Compound	Symmetry	System	measured	Theory	Remark	Result
(100) Ta2MoGa2 surface	#127	10.0 Å film	-	r²SCAN	-	average nearest-neighbor distance 2.584 Å; geometric slab thickness excluding atomic radii 9.127 Å; shortest interatomic distance 2.466 Å
Rh4Co	#139	-	-	GGA-PBEsol	-	lattice constant a 2.653 Å; unit-cell parameter c 18.37 Å; density 12.09 g cm⁻³; average nearest-neighbor distance 2.593 Å; mean separation ⟨d⟩ between cobalt and its 12 closest neighbors 2.587 Å
(100) Cu2SiSe3 surface	#36	11.5 Å film	-	LDA	-	valence band maximum below the vacuum level 5.0 eV
PtSbS	P213	neutral Sb vacancy, 24-atom cell, from the pure elements	-	PET-OMat-S (machine-learned potential)	-	formation energy 1.6 eV
FeIrPt6	#139	-	-	r²SCAN	-	vt (polycrystal) 2.243 km/s; elastic-constant Debye temperature TD 304.9 K
ordered Ge0.125Si0.875	#1	neutral vacancy on the silicon sublattice (VSi) (site 1 of 14), 32-atom cell	-	GGA-PBEsol	-	calculated E_gap (HOMO-LUMO) 0.000 eV
ilmenite-type zinc metatitanate	-	silicon incorporated on the zinc sublattice (SiZn), 1 in 8	-	SOGGA	-	substitution energy E_sub -0.3 eV
CdI2-type vanadium dibromide	-	freestanding sheet, 1 layer	-	LDA	not the ground state	calculated energy gap 0.8 eV
L12 Ni3Ge	#221	rhenium incorporated on the nickel sublattice (ReNi), 1 in 24	-	rev-vdW-DF2	-	DOS within ~0.4 eV of EF 0.756 states/eV per atom
(100) CrB-type vanadium monoboride surface	-	6.0 Å film	-	SCAN+rVV10	-	DOS within ~0.2 eV of EF 0.775 states/eV per atom
LaNiO2	#123	rhodium incorporated on the nickel sublattice (RhNi), 1 in 8	-	r²SCAN	-	DOS within ~0.4 eV of EF 0.112 states/eV per atom; spin polarization near the Fermi level 35.74 %; cell spin magnetic moment 6.734 Bohr magnetons; maximum site-projected spin moment 1.016 Bohr magnetons
LaRhIn	P31m	neutral Rh-on-In antisite, 27-atom cell, from the pure elements	-	GGA-PBEsol	-	formation energy 1.0 eV
MoP (molybdenum monophosphide)	#156	hafnium incorporated on the molybdenum sublattice (HfMo), 1 in 18	-	r2SCAN+SOC	-	DOS within ~0.4 eV of EF 0.409 states/eV per atom
Sc3Pd2In3	P-62m	-	-	r2SCAN+SOC	-	DOS within ~0.4 eV of EF 0.546 states/eV per atom
V2MoRuCN	#5	-	-	r²SCAN	-	lattice constant a 5.851 Å; unit-cell edge length b 7.743 Å; unit-cell parameter c 4.116 Å; density 8.134 g cm⁻³; average nearest-neighbor distance 2.029 Å; mean separation ⟨d⟩ between molybdenum and its 3 closest neighbors 2.088 Å
BiSbV2O8	I-4	-	-	TM	-	average electron effective mass 1.01 m0
BaMg2Ge2	-	thin (100)-oriented layer, about 9 Å thick, with Cd for the outermost Mg	-	HSE06	-	calculated energy gap 0.0 eV
FeCoPt	#107	-	-	HSE06	doubtful: it includes the strain energy of another functional's geometry	enthalpy of formation -0.3 eV atom⁻¹
(110) Ti3TaRu2 surface	#123	6.5 Å film	-	r2SCAN+SOC	-	work function Φ 4.4 eV
Fe2Co2Ni	I4mm	(100) surface, 7.4 Å film	-	GGA-PBEsol	-	work function Φ 4.4 eV
Sc2Pd	Fd-3m	-	-	HSE06	doubtful: it includes the strain energy of another functional's geometry	enthalpy of formation -0.8 eV atom⁻¹
InGa3As3Sb	R3m	neutral Sb vacancy, 32-atom cell, from the pure elements	-	r²SCAN	-	formation energy 0.9 eV
Cu2MoBr6	#148	freestanding sheet, 1 layer	-	TM	-	DOS within ~0.2 eV of EF 0.626 states/eV per atom; spin polarization near the Fermi level 97.19 %; maximum site-projected spin moment 1.986 Bohr magnetons
Mg2SiO4	Cmc21	Mo substituting for Si, 1 in 6	undoped Mg2SiO4 (forsterite, Pnma): band gap 8.4 eV (single crystal)	HSE06	-	calculated largest Eg near the Fermi energy 2.063 eV; calculated E_gap (HOMO-LUMO) 2.063 eV; cell spin magnetic moment 2 Bohr magnetons